- bare Si(111) reconstructed 2×2 with adatoms and rest atoms, surface Si atom (bonded to 3 Si, and to S of the adsorbate; 0.2 Å above the adsorbate-free surface's top heavy atom) beside reacted H2S (split into SH (on Si) and H (on Si)), coverage 0.65 per nm²: HSE06 ΔSCF on r2SCAN+rVV10 geometries (remark: its lab check passed, but had no case like this; the real surface's full reconstruction is left out; other products may be lower) core-level Si 2p3/2 binding energy (from the vacuum level of the adsorbate-free surface, calibrated to one measured line) 104.90 eV, core-level Si 2p3/2 binding-energy shift (relative to the substrate's own line) 0.80 eV
- amorphous SiO₂ with 4.1 F atoms/nm², surface Si atom (bonded to F and 3 O, and to N of the adsorbate; 0.9 Å below the adsorbate-free surface's top heavy atom) beside intact adsorbed NMe3, coverage 0.69 per nm²: r2SCAN ΔSCF on r2SCAN+rVV10 geometries (remark: its lab check passed, but had no case like this; one small patch, and a learned potential made the glass; the surface is metastable, as it has a lower form) core-level Si 2p3/2 binding energy (from the vacuum level of the adsorbate-free surface, calibrated to one measured line) 109.62 eV, core-level Si 2p3/2 binding-energy shift (relative to the substrate's own line) 0.11 eV, initial-state part of the Si 2p3/2 shift (relative to the substrate's own line) 0.21 eV, final-state (screening) part of the Si 2p3/2 shift (relative to the substrate's own line) -0.10 eV
- hydroxylated wurtzite ZnO(0001), with 5.6 bridging OH per nm², Si atom (bonded to 2 H and 2 I, and to O of the surface) of intact adsorbed SiH2I2, coverage 0.92 per nm²: PBEsol ΔSCF on r2SCAN+rVV10 geometries (remark: its lab check passed, but had no case like this; the slab has an unscreened polarization field; the slab's own field lowers the top's lines by roughly 0.2 eV against the substrate's; at best metastable, as a reacted form is lower; a bond of the surface opens) core-level Si 2p3/2 binding energy (from the vacuum level of the adsorbate-free surface, calibrated to one measured line) 104.63 eV
- bare NiSi(010), in the setting Pnma, whose b is the shortest axis, Si atom (bonded to 3 H and N, and to 2 Ni of the surface) of intact adsorbed SiH3(NMe2), coverage 0.89 per nm²: PBEsol ΔSCF on r2SCAN+rVV10 geometries (remark: its lab check passed, but had no case like this; the thin slab distorts; the surface is metastable, as it has a lower form) core-level Si 2p3/2 binding energy (from the Fermi level, calibrated to one measured line) 101.02 eV, core-level Si 2p3/2 binding-energy shift (relative to the substrate's own line) 1.25 eV
- bare Si0.5Ge0.5(100), with buckled dimers (p(2×2)), surface Si atom (bonded to Si and 2 Ge, and to Cl of the adsorbate; 0.6 Å below the adsorbate-free surface's top heavy atom) beside intact adsorbed AlMe2Cl, coverage 0.82 per nm²: HSE06 ΔSCF on r2SCAN+rVV10 geometries (remark: its lab check passed, but had no case like this; one random arrangement of the alloy; at best metastable, as a reacted form is lower) core-level Si 2p3/2 binding energy (from the vacuum level of the adsorbate-free surface, calibrated to one measured line) 104.90 eV, core-level Si 2p3/2 binding-energy shift (relative to the substrate's own line) 0.68 eV
- clean β-Si₃N₄(0001) slab, surface Si atom (bonded to 3 N, and to Xe of the adsorbate; 0.4 Å below the adsorbate-free surface's top heavy atom) beside reacted XeF2 (split into Xe (on Si) and 2 × F (on Si)), coverage 0.67 per nm²: HSE06 ΔSCF on r2SCAN+rVV10 geometries (remark: its lab check passed, but had no case like this; the surface is metastable, as it has a lower form; other products may be lower; less sure, as electrons probably drifted into a level that the hole pulls down) core-level Si 2p3/2 binding energy (from the vacuum level of the adsorbate-free surface, calibrated to one measured line) 107.39 eV, core-level Si 2p3/2 binding-energy shift (relative to the substrate's own line) 0.58 eV
- bare (0001) surface of α-Al₂O₃, Si atom (bonded to 3 O of the surface) of reacted SiCl2 (split into Si (on O) and 2 × Cl (on Al)), coverage 0.73 per nm²: PBEsol ΔSCF on r2SCAN+rVV10 geometries (remark: its lab check passed, but had no case like this; other products may be lower) core-level Si 2p3/2 binding energy (from the vacuum level of the adsorbate-free surface, calibrated to one measured line) 106.36 eV
- bare hexagonal La₂O₃(0001) surface, Si atom (in C3H9Si; bonded to 3 C, and to O of the surface) of reacted SiHMe3 (split into C3H9Si (on O) and H (on La)), coverage 0.83 per nm²: HSE06 ΔSCF on r2SCAN+rVV10 geometries (remark: its lab check passed, but had no case like this; other products may be lower; a little less sure, as it converged slowly) core-level Si 2p3/2 binding energy (from the vacuum level of the adsorbate-free surface, calibrated to one measured line) 105.49 eV
- fluorinated monoclinic HfO₂(1̄11) surface (18.3 F/nm²), Si atom (bonded to 3 H and Si; 2.2 Å above the adsorbate-free surface's top heavy atom) of intact adsorbed Si2H6, coverage 0.76 per nm²: PBEsol ΔSCF on r2SCAN+rVV10 geometries (remark: its lab check passed, but had no case like this; the surface is metastable, as it has a lower form) core-level Si 2p3/2 binding energy (from the vacuum level of the adsorbate-free surface, calibrated to one measured line) 106.33 eV
- Ru(0001) surface with a monolayer of hydrogen adsorbed at fcc hollow sites, Si atom (bonded to 3 H, and to 3 Ru of the surface) of intact adsorbed SiH2, coverage 0.99 per nm²: PBEsol ΔSCF on r2SCAN+rVV10 geometries (remark: its lab check passed, but had no case like this; a bond of the surface opens) core-level Si 2p3/2 binding energy (from the Fermi level, calibrated to one measured line) 99.65 eV
- TiN(111) slab capped by a complete layer of NH in place of the next N plane, Si atom (in C4H13N2Si; bonded to H and 2 N, and to N of the surface) of the adsorbed product of the step N-H* + SiH(NMe2)3 → N-SiH(NMe2)2* + HNMe2, coverage 1.08 per nm²: PBEsol ΔSCF on r2SCAN+rVV10 geometries (remark: its lab check passed, but had no case like this; an idealized termination; the product may have lower forms; the hole is probably overscreened in this small cell) core-level Si 2p3/2 binding energy (from the Fermi level, calibrated to one measured line) 101.38 eV
- TaN(100) (cubic, clean, distorted), Si atom (bonded to 3 Cl, and to N of the surface) of intact adsorbed Si2Cl6, coverage 0.65 per nm²: PBEsol ΔSCF on r2SCAN+rVV10 geometries (remark: its lab check passed, but had no case like this; the thin slab distorts; the surface is metastable, as it has a lower form; partly dissociated, with a bond stretched by over 18%; the slab is probably too thin, so it may be 0.4 eV off) core-level Si 2p3/2 binding energy (from the Fermi level, calibrated to one measured line) 101.01 eV
- clean CoSi₂(111) surface with Si–Co–Si trilayer termination, surface Si atom (bonded to 3 Co and 3 Si, and to F of the adsorbate; level with the adsorbate-free surface's top heavy atom; one of 2 alike) beside intact adsorbed TaF5, coverage 0.91 per nm²: r2SCAN ΔSCF on r2SCAN+rVV10 geometries (remark: its lab check passed, but had no case like this; partly dissociated, with a bond stretched by over 18%) core-level Si 2p3/2 binding energy (from the Fermi level, calibrated to one measured line) 99.90 eV, core-level Si 2p3/2 binding-energy shift (relative to the substrate's own line) 0.51 eV, initial-state part of the Si 2p3/2 shift (relative to the substrate's own line) 0.41 eV, final-state (screening) part of the Si 2p3/2 shift (relative to the substrate's own line) 0.10 eV
- hydroxyl-covered anatase TiO₂(001) with a terminal OH density of 4.7 × 10¹⁴ cm⁻², Si atom (bonded to 3 H and N, and to O of the surface) of intact adsorbed trisilylamine, coverage 0.78 per nm²: HSE06 ΔSCF on r2SCAN+rVV10 geometries (remark: its lab check passed, but had no case like this; the real surface's full reconstruction is left out) core-level Si 2p3/2 binding energy (from the vacuum level of the adsorbate-free surface, calibrated to one measured line) 106.74 eV
- 0.25 ML O(fcc)/Pt(111)-(2×2), Si atom (in C3H9Si; bonded to 3 C, and to O of the surface) of reacted SiMe3Cl (split into C3H9Si (on O) and Cl (on Pt)), coverage 0.94 per nm²: PBEsol ΔSCF on r2SCAN+rVV10 geometries (remark: its lab check passed, but had no case like this; other products may be lower) core-level Si 2p3/2 binding energy (from the Fermi level, calibrated to one measured line) 99.98 eV
- AlN(101̄0) surface with every topmost Al capped by one NH₂ and every topmost N by one H, Si atom (in SiH3; bonded to 3 H, and to N of the surface) of the adsorbed product of the step N-H* + SiH3(NiPr2) → N-SiH3* + HNiPr2, coverage 1.08 per nm²: HSE06 ΔSCF on r2SCAN+rVV10 geometries (remark: its lab check passed, but had no case like this; the product may have lower forms) core-level Si 2p3/2 binding energy (from the vacuum level of the adsorbate-free surface, calibrated to one measured line) 105.13 eV
- hydroxylated monoclinic ZrO2(-111), with 4.5 bridging OH per nm², Si atom (bonded to 3 Cl and Si) of intact adsorbed Si2Cl6, coverage 0.75 per nm²: r2SCAN ΔSCF on r2SCAN+rVV10 geometries (remark: its lab check passed, but had no case like this; partly dissociated, with a bond stretched by over 18%; a bond of the surface opens) core-level Si 2p3/2 binding energy (from the vacuum level of the adsorbate-free surface, calibrated to one measured line) 106.68 eV
- bare Ti(0001) surface, Si atom (in C6H12NSi2; bonded to N and 3 C; one of 2 alike) of reacted SiMe3(NHSiMe3) (split into C6H12NSi2 (on Ti) and 7 × H (on Ti)), coverage 0.84 per nm²: PBEsol ΔSCF on r2SCAN+rVV10 geometries (remark: its lab check passed, but had no case like this; other products may be lower) core-level Si 2p3/2 binding energy (from the Fermi level, calibrated to one measured line) 100.60 eV
- bare GaN (101̄0) substrate, Si atom (in Cl3Si; bonded to 3 Cl, and to N of the surface) of reacted SiCl4 (split into Cl3Si (on Ga and N) and Cl (on Ga)), coverage 1.01 per nm²: HSE06 ΔSCF on r2SCAN+rVV10 geometries (remark: its lab check passed, but had no case like this; other products may be lower) core-level Si 2p3/2 binding energy (from the vacuum level of the adsorbate-free surface, calibrated to one measured line) 108.32 eV
- bare C54-TiSi2(001), surface Si atom (bonded to 4 Ti and 2 Si, and to C of the adsorbate; level with the adsorbate-free surface's top heavy atom; one of 2 alike) beside reacted CF2 (split into CF (on Si and Ti) and F (on Ti)), coverage 0.64 per nm²: RPBE ΔSCF on r2SCAN+rVV10 geometries (remark: its lab check passed, but had no case like this; the thin slab distorts; the surface is metastable, as it has a lower form; other products may be lower) core-level Si 2p3/2 binding energy (from the Fermi level, calibrated to one measured line) 99.40 eV, core-level Si 2p3/2 binding-energy shift (relative to the substrate's own line) 0.32 eV
- bare Cu(111) surface, Si atom (bonded to 4 O) of intact adsorbed Si(OEt)4, coverage 0.67 per nm²: RPBE ΔSCF on r2SCAN+rVV10 geometries (remark: its lab check passed, but had no case like this) core-level Si 2p3/2 binding energy (from the Fermi level, calibrated to one measured line) 102.91 eV
- clean (112̄0) surface of the 4H polytype of SiC, surface Si atom (bonded to 3 C, and to Cl of the adsorbate; 0.1 Å below the adsorbate-free surface's top heavy atom) beside intact adsorbed SiMe3Cl, coverage 0.93 per nm²: r2SCAN ΔSCF on r2SCAN+rVV10 geometries (remark: its lab check passed, but had no case like this; at best metastable, as a reacted form is lower) core-level Si 2p3/2 binding energy (from the vacuum level of the adsorbate-free surface, calibrated to one measured line) 105.88 eV, core-level Si 2p3/2 binding-energy shift (relative to the substrate's own line) 0.35 eV, initial-state part of the Si 2p3/2 shift (relative to the substrate's own line) 0.26 eV, final-state (screening) part of the Si 2p3/2 shift (relative to the substrate's own line) 0.09 eV